Calculated properties

Sr2FeIr2 in No. 71
functional: DFT-r2SCAN
net moment: 0.07 μB per atom

GdOs3O9 in P21/m
functional: DFT-r2SCAN
net moment: 0.00 μB per atom

Ca2FeIr4Si3 in No. 115
functional: DFT-r2SCAN
net moment: 0.00 μB per atom

NbVMn in No. 74
functional: DFT-r2SCAN
net moment: 0.00 μB per atom

Sc2AuC in No. 194
functional: DFT-r2SCAN
net moment: 0.00 μB per atom

FrCuCl3 in No. 15
functional: r2SCAN+rVV10
net moment: 0.00 μB per atom

VFe8 in No. 139
functional: DFT-r2SCAN
net moment: 1.98 μB per atom

CuWO4 in P-1
functional: r2SCAN+U
net moment: 0.00 μB per atom

MoCl5 in No. 2
functional: r2SCAN+U+rVV10
net moment: 0.17 μB per atom

Cu2GaCl6 in No. 2
functional: r2SCAN+rVV10
net moment: 0.00 μB per atom

In2CrF5 in P-1
functional: r2SCAN+U
net moment: 0.38 μB per atom

MgNi2WO6 in No. 146
functional: r2SCAN+U
net moment: 0.00 μB per atom

CoNi14As in No. 38
functional: DFT-r2SCAN
net moment: 0.68 μB per atom

Rb6PbF12 in No. 148
functional: DFT-r2SCAN
net moment: 0.11 μB per atom

Fe4Rh5Ir4 in I4/m
functional: DFT-r2SCAN
net moment: 0.00 μB per atom

C38H16Cl8O4S4 in No. 2
functional: r2SCAN+rVV10
net moment: 0.00 μB per atom

AuCrTe2 in No. 166
functional: r2SCAN+rVV10
net moment: 0.00 μB per atom

Zr3MnRu2 in P4/mmm
functional: DFT-r2SCAN
net moment: 0.00 μB per atom

Ca4Mn3TiO10 in No. 1
functional: r2SCAN+U
net moment: 0.44 μB per atom

YNi6Pt6 in No. 71
functional: DFT-r2SCAN
net moment: 0.49 μB per atom

Co8Pt3 in C2/m
functional: DFT-r2SCAN
net moment: 1.49 μB per atom

TiTa2Nb in No. 225
functional: DFT-r2SCAN
net moment: 0.31 μB per atom

Ba2FeOsO6 in R-3m
functional: r2SCAN+U
net moment: 0.20 μB per atom

Co2HfSi in No. 225
functional: DFT-r2SCAN
net moment: 0.50 μB per atom

Na2PaSb2Se6 in No. 12
functional: r2SCAN+rVV10
net moment: 0.09 μB per atom

Ce6Pd6P17 in I-43m
functional: DFT-r2SCAN
net moment: 0.22 μB per atom

C40H28N2NiO6 in P-1
functional: r2SCAN+rVV10
net moment: 0.03 μB per atom

ScFeRh2Sb2 in No. 31
functional: DFT-r2SCAN
net moment: 0.51 μB per atom

V3Cr3As2 in R32
functional: DFT-r2SCAN
net moment: 0.12 μB per atom

Ba3Ce2(CO3)5F2 in C2/m
functional: r2SCAN+U
net moment: 0.07 μB per atom

Sr3Tc2O7 in I4/mmm
functional: DFT-r2SCAN
net moment: 0.00 μB per atom

Ni2Te3O8 in No. 15
functional: r2SCAN+U
net moment: 0.00 μB per atom